According to HSE06 ΔSCF on r2SCAN+rVV10 geometries, a surface Hf atom (bonded to 3 F and 3 O, and to Cl of the adsorbate; 2.6 Å below the adsorbate-free surface's top heavy atom) beside intact adsorbed TiCl4 on amorphous HfO2 surface at a coverage of 6.7 F atoms per nm² (at a coverage of 0.84/nm²) (remark: its lab check passed, but had no case like this; one small patch, and a learned potential made the glass; the surface is metastable, as it has a lower form; its calibration, in a metal, may not carry over; a bond of the surface opens; less sure for a transition metal in a compound) has an EB(Hf 4f7/2) (adsorbate-free surface E_vac = 0, calibrated to one experimental line) of 22.28 eV.